OH-terminated α-cristobalite SiO2(101) with 4.9 single Si-OH groups per nm², band of the symmetric In-O stretch of OH bonded to In (mixed with the bend of OH bonded to In and Si; one mode per cell) at the reacting site before the step In-O-H* + HfCl4 → In-O-HfCl3* + HCl (earlier: InMe3 binds at O-H and loses Me as CH4, then H2O replaces the grafted group's Me with OH, releasing CH4 (twice)), 1.6 nm² per periodic cell | rev-vdW-DF2 | average length of the stretching bonds: 2.030 Å